With PBE, we obtain for PtNiTe2 (R3m) (remark: doubtful: it includes the strain energy of another functional's geometry) a formation enthalpy of -0.13 eV per atom. Calculations on In3Ga3WO12 (R3, No. 146) with LDA yield a formation enthalpy of -2.12 eV per atom. Calculations on TiGeO4 (P-421m, No. 113) with r²SCAN (remark: doubtful: it includes the strain energy of another functional's geometry) yield a formation enthalpy of -2.56 eV per atom. Calculations on ZrReS4 (P-6m2, No. 187) with PBE+D3(BJ) yield a formation enthalpy of -0.89 eV per atom. Calculations on ZnPb3O4 (P4mm) with LDA (remark: doubtful: it includes the strain energy of another functional's geometry) yield a formation enthalpy of -1.26 eV per atom. Calculations on ZrCr4Si2 (P42/mnm, No. 136) with PBE yield a formation enthalpy of -0.32 eV per atom. With PBE, we obtain for MgCrO2 (R-3m, No. 166) (remark: not the ground state; doubtful: it includes the strain energy of another functional's geometry) a formation enthalpy of -1.86 eV per atom. With MACE-MPA-0 (machine-learned potential), we obtain for FeNi2 (Fd-3m, No. 227) a formation enthalpy of 0.11 eV per atom. With rSCAN, we obtain for 2H-barium manganese trioxide (P63/mmc, No. 194) (remark: not the ground state; doubtful: it includes the strain energy of another functional's geometry) a formation enthalpy of -2.58 eV per atom. Calculations on NbNiAl2 (I-4m2, No. 119) with PET-OMat-S (machine-learned potential) yield a formation enthalpy of -0.28 eV per atom. With PET-OMAD-S (machine-learned potential), we obtain for AgLi2CuS2 (P-6m2) a formation enthalpy of -0.60 eV per atom. With PET-OMat-S (machine-learned potential), we obtain for potassium dichloroargentate(I) (KAgCl2) (P-3m1, No. 164) a formation enthalpy of -1.29 eV per atom.